TPSSh gives LuScO2S (P4mm) (on the lattice of LaScO2S) a calculated energy gap of 3.7 eV.